Relaxed structures from a DFT study of an O vacancy near the interface of SiO2 on 4H-SiC(1-100)

They can include metastable forms and reference structures, such as a clean host or a free molecule. Learned potentials proposed many of the starting structures, and made any amorphous part.

A periodic cell (C160H8O137Si224, charge +1, net moment 1 μB), relaxed in HSE06:
529
Lattice="12.3112 10.0772 0 -12.3112 10.0772 0 -0.1149 0.7693 25.09" pbc="T T T"
Si -4.683 5.159 0.221
Si 4.532 5.272 0.186
C -4.547 7.063 0.217
C 7.764 7.059 0.198
C -7.705 7.183 0.175
C 1.495 7.176 0.249
C 4.612 7.186 0.16
H -9.27 10.023 0.186
H 3.039 10.025 0.184
Si -4.681 15.228 0.184
Si 4.528 15.347 0.19
C 1.492 17.256 0.246
Si 1.484 5.286 0.327
Si 1.482 15.366 0.328
Si -1.562 5.139 0.374
C -1.568 7.029 0.381
Si -1.56 15.217 0.361
C -1.569 17.111 0.363
Si 3.033 2.779 1.139
Si -9.253 7.757 1.143
Si -6.145 7.763 1.071
Si 3.061 7.757 1.138
Si 6.17 7.763 1.061
Si -6.211 12.758 1.147
Si 3.028 12.857 1.137
C -6.23 14.645 1.054
C -3.156 14.612 1.136
C 6.074 14.648 1.072
Si -0.011 2.644 1.173
Si -3.122 2.692 1.245
C -3.155 4.536 1.154
C -0.006 4.53 1.188
C 3.04 4.673 1.196
Si 9.216 7.75 1.201
Si -3.095 7.751 1.214
Si -0.028 7.754 1.193
C -9.264 9.625 1.21
C -6.14 9.646 1.175
C -3.115 9.647 1.197
C -0.072 9.632 1.208
C 3.048 9.625 1.207
C 6.173 9.648 1.172
C 9.197 9.647 1.192
Si -0.013 12.72 1.171
Si -3.122 12.767 1.239
Si 6.099 12.762 1.153
C -0.009 14.608 1.184
C 3.035 14.749 1.198
Si -0.03 17.833 1.186
C -0.072 19.711 1.206
C 1.534 2.083 2.042
Si -7.714 10.275 2.034
Si 4.597 10.276 2.031
C -7.755 12.173 2.016
C 1.531 12.16 2.042
C 4.553 12.174 2.014
C -1.563 2.075 2.084
Si -10.807 10.267 2.052
Si -4.643 10.262 2.102
Si -1.584 10.258 2.108
Si 1.503 10.267 2.052
Si 7.669 10.262 2.1
Si 10.728 10.259 2.107
C -4.675 12.158 2.077
C -1.565 12.153 2.083
C 7.636 12.158 2.079
Si -6.201 5.214 2.889
Si -3.127 5.209 2.933
Si 6.115 5.212 2.877
C -6.161 7.112 2.867
C 3.057 7.135 2.925
C 6.152 7.112 2.857
Si -3.129 15.285 2.92
C -0.024 17.175 2.946
C 3.055 17.212 2.929
Si -0.024 5.198 2.958
Si 3.049 5.248 2.957
C -3.101 7.104 2.963
C -0.023 7.098 2.951
Si -0.027 15.275 2.955
Si 3.046 15.325 2.959
C -3.101 17.181 2.951
Si -1.565 2.702 3.843
Si 1.517 2.705 3.823
C -4.666 4.592 3.813
C -1.579 4.589 3.826
C 1.516 4.594 3.849
C 4.59 4.598 3.809
Si -7.706 7.75 3.791
Si -4.646 7.733 3.821
Si -1.561 7.73 3.844
Si 1.515 7.745 3.828
Si 4.607 7.75 3.785
Si 7.667 7.732 3.813
C -10.808 9.633 3.829
C -7.713 9.638 3.813
C 1.502 9.633 3.829
C 4.598 9.638 3.81
Si -7.736 12.784 3.805
Si -4.657 12.78 3.835
Si -1.568 12.778 3.841
Si 1.514 12.782 3.822
Si 4.572 12.785 3.804
Si 7.654 12.781 3.837
C -4.664 14.668 3.806
C -1.583 14.666 3.821
C 1.512 14.672 3.849
C 4.585 14.675 3.815
Si -1.561 17.806 3.838
Si 1.514 17.822 3.829
C -4.641 9.621 3.857
C -1.573 9.618 3.863
C 7.672 9.621 3.853
C 10.74 9.618 3.86
Si -0.028 0.184 4.725
C -0.026 2.08 4.716
Si -9.261 10.26 4.703
Si -6.185 10.263 4.714
Si -3.106 10.258 4.739
Si -0.029 10.261 4.726
Si 3.049 10.261 4.7
Si 6.126 10.263 4.709
Si 9.207 10.258 4.736
C -9.264 12.156 4.705
C -6.197 12.156 4.697
C -3.11 12.155 4.722
C -0.028 12.158 4.715
C 3.045 12.156 4.703
C 6.113 12.156 4.694
C 9.203 12.155 4.722
Si -4.652 5.226 5.592
Si -1.572 5.225 5.601
Si 1.508 5.226 5.62
Si 4.591 5.227 5.584
C -7.714 7.124 5.578
C -4.643 7.118 5.597
C -1.564 7.115 5.615
C 1.511 7.12 5.61
C 4.599 7.123 5.572
C 7.669 7.117 5.589
Si -4.651 15.302 5.587
Si -1.575 15.302 5.598
Si 1.505 15.304 5.62
Si 4.587 15.305 5.589
C -1.564 17.192 5.611
C 1.511 17.198 5.611
Si -0.033 2.708 6.486
C -3.106 4.596 6.485
C -0.041 4.597 6.502
C 3.055 4.597 6.497
Si -6.179 7.746 6.476
Si -3.104 7.745 6.493
Si -0.031 7.743 6.503
Si 3.058 7.743 6.477
Si 6.134 7.746 6.467
C -9.263 9.632 6.482
C -6.18 9.634 6.485
C -3.098 9.633 6.508
C -0.031 9.631 6.5
C 3.046 9.632 6.479
C 6.131 9.633 6.479
C 9.215 9.632 6.504
Si -9.267 12.783 6.474
Si -6.186 12.782 6.462
Si -3.103 12.783 6.493
Si -0.037 12.785 6.485
Si 3.04 12.784 6.471
Si 6.123 12.783 6.458
Si 9.211 12.785 6.492
C -6.19 14.67 6.467
C -3.108 14.673 6.484
C -0.045 14.674 6.5
C 3.05 14.675 6.499
C 6.119 14.67 6.468
Si -3.103 17.821 6.486
Si -0.03 17.82 6.501
Si 3.058 17.82 6.484
C -0.029 19.708 6.499
Si 4.587 10.263 7.347
C -7.722 12.157 7.331
C 4.587 12.157 7.324
C 7.663 12.159 7.35
C -1.559 2.091 7.397
C 1.498 2.081 7.36
Si -10.803 10.264 7.374
Si -7.722 10.262 7.356
Si -4.64 10.266 7.372
Si -1.561 10.268 7.396
Si 1.506 10.265 7.372
Si 7.672 10.267 7.363
Si 10.754 10.269 7.391
C -4.648 12.16 7.356
C -1.563 12.167 7.398
C 1.495 12.159 7.358
C -6.169 7.12 8.245
C 6.143 7.119 8.237
Si -6.189 15.304 8.232
Si 6.12 15.306 8.233
Si -3.102 5.233 8.262
Si -0.05 5.23 8.282
Si 3.055 5.226 8.281
C -3.101 7.125 8.269
C -0.039 7.122 8.288
C 3.058 7.12 8.263
Si -3.104 15.307 8.262
Si -0.052 15.305 8.281
Si 3.05 15.304 8.283
C -3.1 17.201 8.263
C -0.038 17.198 8.287
C 3.06 17.198 8.272
Si 1.49 2.702 9.126
C -4.656 4.6 9.093
C 1.49 4.592 9.149
Si -7.691 7.737 9.141
Si 1.511 7.748 9.146
Si 4.616 7.736 9.123
Si -4.638 7.754 9.148
Si 7.674 7.752 9.133
C -7.714 9.621 9.124
C -4.632 9.639 9.144
C 4.594 9.62 9.114
C 7.681 9.638 9.135
Si -7.716 12.785 9.082
Si -4.648 12.789 9.121
Si 1.484 12.779 9.124
Si 4.589 12.788 9.072
Si 7.663 12.792 9.112
C -4.657 14.677 9.101
Si -1.555 2.719 9.183
C -1.583 4.61 9.213
C 4.611 4.598 9.169
Si -1.581 7.753 9.181
C -10.808 9.633 9.155
C -1.555 9.642 9.175
C 1.5 9.634 9.152
C 10.76 9.642 9.171
Si -1.561 12.793 9.184
C -1.586 14.686 9.211
C 1.484 14.67 9.152
C 4.605 14.676 9.167
Si -1.579 17.829 9.174
Si 1.512 17.823 9.151
C -9.258 12.129 9.915
C 3.051 12.129 9.906
C 6.108 12.153 9.947
Si -9.25 10.232 10.007
Si 3.058 10.233 9.999
Si -6.182 10.272 9.993
Si -3.096 10.28 10.043
Si 6.126 10.273 9.972
Si 9.219 10.282 10.025
C -6.199 12.158 9.964
C -3.117 12.163 10.021
C 9.196 12.163 10.011
C -0.01 2.104 10.111
Si -0.024 10.276 10.081
C -0.016 12.18 10.106
Si -0.017 20.354 10.076
Si -4.665 5.243 10.836
Si -4.665 15.314 10.846
Si 1.483 5.242 10.912
C -7.649 7.119 10.928
C -4.633 7.14 10.93
C 1.517 7.132 10.924
C 4.655 7.119 10.906
C 7.676 7.141 10.92
Si 1.474 15.317 10.918
C 1.513 17.208 10.932
Si 4.65 5.224 10.976
Si -1.594 5.266 11.017
C -1.601 7.158 10.99
Si -1.597 15.335 11.014
Si 4.643 15.304 10.975
C -1.601 17.232 10.984
Si -9.27 12.784 11.611
Si 3.031 12.783 11.601
C 3.036 4.595 11.736
C 6.137 9.686 11.742
Si -6.237 12.768 11.716
Si 6.063 12.763 11.694
C 3.027 14.67 11.739
C -3.194 4.575 11.778
Si 3.105 7.705 11.759
Si -6.138 7.812 11.824
Si -0.03 7.77 11.801
Si 6.155 7.813 11.774
C -9.235 9.575 11.793
C 3.074 9.576 11.784
C -6.173 9.687 11.759
C -3.093 9.703 11.832
C 9.224 9.702 11.821
Si -3.103 12.768 11.792
Si 9.211 12.778 11.774
C -3.192 14.649 11.783
C 6.205 14.631 11.843
Si -0.032 17.843 11.805
Si 3.108 17.778 11.769
Si -3.138 17.903 11.835
Si -0.003 2.764 11.926
C -0.044 4.658 11.929
Si -3.14 7.826 11.864
C -0.019 9.632 11.878
Si -0.017 12.833 11.921
C -6.1 14.645 11.88
C -0.056 14.732 11.936
C -0.012 19.71 11.877
Si -7.716 10.29 12.646
Si 4.588 10.291 12.634
Si 7.65 10.356 12.621
C 1.612 12.135 12.645
C -7.789 12.181 12.587
C -4.707 12.21 12.644
C 4.514 12.179 12.583
C 7.605 12.212 12.614
C -1.576 2.099 12.7
C 1.628 2.062 12.67
Si -10.734 10.233 12.687
Si 1.567 10.231 12.68
Si -4.663 10.34 12.67
C -1.577 12.168 12.712
Si -1.553 10.295 12.784
Si 10.771 10.31 12.751
O -3.621 4.939 13.135
O -3.598 15.025 13.142
O 3.287 6.938 13.211
O 3.267 17.005 13.222
O -0.062 7.114 13.303
O -0.099 17.188 13.309
Si 2.998 5.349 13.432
O 6.334 7.497 13.416
Si 2.97 15.417 13.442
O -5.93 7.505 13.45
O -3.343 7.566 13.492
Si 7.147 14.522 13.501
O -3.367 17.647 13.479
Si 0.094 5.523 13.612
Si -5.131 14.537 13.554
Si 0.06 15.594 13.627
H -1.65 2.482 13.726
H -1.645 12.556 13.737
O 2.116 12.609 13.926
O -4.987 12.922 13.888
O 7.316 12.908 13.859
O 2.153 2.527 13.953
H 4.642 9.837 14.039
H -7.684 9.843 14.053
Si -8.517 12.883 14.121
Si 3.753 12.867 14.116
O 1.577 5.254 14.181
Si 7.605 8.108 14.214
O -10.592 9.722 14.223
O -4.702 9.725 14.181
O 1.729 9.734 14.215
O 7.61 9.743 14.155
O 1.545 15.337 14.19
O 4.03 4.435 14.302
Si -4.656 8.097 14.319
O 10.835 9.852 14.341
O 3.979 14.49 14.32
O -1.502 9.822 14.355
O -5.715 5.105 14.829
O -0.896 5.129 14.827
O -0.937 15.213 14.849
O -5.522 15.217 14.953
O -8.019 12.239 15.491
O 4.184 12.181 15.488
O 2.795 7.761 15.726
Si 1.754 9.014 15.655
O 2.835 17.827 15.732
Si 1.811 19.085 15.663
Si -1.035 19.56 15.84
O -4.655 7.803 15.908
O 7.571 7.957 15.862
Si -1.138 9.411 15.882
O 0.232 8.536 15.952
O 0.264 18.615 15.969
O -1.206 3.114 16.441
Si -0.902 4.706 16.384
O 5.091 6.447 16.422
Si -0.998 14.769 16.404
Si 6.13 15.223 16.37
O -7.19 6.41 16.495
O -1.314 13.186 16.474
Si -6.127 15.326 16.454
O -2.36 8.665 16.603
O 9.922 8.837 16.557
O -9.971 10.106 16.743
Si -8.286 7.531 16.832
Si 3.985 7.545 16.811
Si 8.387 8.904 16.831
O 2.28 10.097 16.753
O -0.821 10.703 16.776
O 11.587 10.731 16.773
Si 4.186 12.932 16.923
Si -7.999 12.957 16.939
O -6.704 13.922 17.024
O 5.484 13.867 16.972
O 3.059 3.881 17.145
O 0.536 4.937 17.133
O -7.64 9.024 17.083
O 4.631 9.041 17.082
O 2.948 13.949 17.122
O -4.808 5.19 17.171
O -2.106 5.427 17.163
Si -3.81 8.319 17.227
O 0.423 15.013 17.179
O -2.239 15.504 17.157
O -4.892 15.707 17.432
Si -0.53 2.068 17.463
Si -0.622 12.107 17.465
O 1.014 2.444 17.721
Si -8.655 10.16 17.711
Si 3.585 10.155 17.718
O 0.93 12.499 17.673
Si 1.617 3.946 17.852
O 7.702 9.8 17.924
O -8.042 11.653 17.91
O 4.176 11.652 17.926
Si 1.517 13.998 17.851
Si -3.487 5.498 18
O -4.559 9.57 17.984
O 3.258 7.109 18.193
Si -3.495 15.396 18.196
O 3.254 17.204 18.2
O -3.651 7.097 18.315
O -1.234 2.128 18.905
O -1.246 12.19 18.941
O -3.588 13.963 18.956
O -3.454 4.348 19.163
O -9.062 9.609 19.181
O 3.203 9.586 19.187
O 1.854 4.34 19.395
O 1.778 14.366 19.397
Si -8.995 8.023 19.548
Si 3.321 8.004 19.544
Si -4.326 10.066 19.542
O -2.738 9.707 19.632
O 9.531 9.704 19.584
Si 7.993 10.227 19.562
O 7.892 11.854 19.839
O -4.521 11.68 19.925
O 4.795 7.734 20.143
O -7.559 7.704 20.195
Si -3.822 13.136 20.346
Si 8.575 13.335 20.349
O 2.067 7.597 20.443
O -0.631 8.108 20.37
O 6.974 9.273 20.409
O 2.021 17.732 20.408
O -0.67 18.2 20.358
Si -1.003 2.15 20.509
O -5.317 9.158 20.484
Si -1.036 12.193 20.543
Si -1.678 19.421 20.737
Si -1.644 9.33 20.756
Si 1.235 4.32 20.887
Si 1.184 14.393 20.899
O 0.238 3.047 20.995
O -0.768 10.671 21.03
O 11.492 10.693 20.998
O -2.37 2.794 21.073
O 0.41 5.708 21.08
Si 0.613 7.318 21.083
Si -6.255 7.966 21.102
Si 6.076 8.027 21.068
O -2.442 12.762 21.103
O 0.154 13.154 21.051
O 0.395 15.809 21.069
Si 0.59 17.417 21.07
O 6.922 6.653 21.238
O -5.452 6.568 21.275
O -4.498 14.247 21.375
O 7.806 14.217 21.487
O 9.632 8.98 21.942
O 2.45 4.122 21.967
O -2.634 8.964 21.97
O 2.416 14.204 21.965
Si -4.502 15.695 22.148
Si -4.526 5.612 22.205
O -3.08 16.505 22.329
O -3.106 6.425 22.354
O 5.477 8.347 22.518
O 0.642 7.885 22.581
O -6.842 8.29 22.56
O 0.624 17.984 22.567
Si -2.951 7.879 23.089
O -9.377 8.967 23.135
O 2.938 8.974 23.132
Si -2.955 17.96 23.071
Si 2.749 4.498 23.513
Si 2.737 14.578 23.509
Si -7.842 8.914 23.637
Si 4.474 8.929 23.626
Si 1.408 8.787 23.659
O -11.553 10.298 23.695
O 0.76 10.293 23.7
O -7.328 10.47 23.747
O 4.982 10.486 23.747
O -4.975 15.519 23.703
Si 1.404 18.867 23.655
O -4.989 5.438 23.754
O 4.096 5.412 23.767
O 4.088 15.487 23.771
O 1.464 5.41 23.921
O -4.32 8.223 23.931
O 7.985 8.222 23.91
O -1.816 10.939 23.914
O 10.494 10.946 23.908
O -4.659 10.97 23.88
O 7.653 10.976 23.877
O 1.457 15.497 23.92
H -1.625 15.572 24.039
O -1.68 18.187 24.046
H -1.633 5.491 24.053
O -1.673 8.096 24.065
Si -0.328 1.034 24.582
O 2.865 3.254 24.585
Si -0.328 11.107 24.584
Si -6.135 11.181 24.571
Si 6.178 11.191 24.573
Si -3.238 11.277 24.623
Si 9.074 11.284 24.622
O 2.854 13.335 24.583
O -0.091 2.65 24.784
O -0.092 12.723 24.784
O -6.353 12.788 24.762
O 5.961 12.796 24.765
O -3.228 12.897 24.83
O 9.085 12.902 24.834
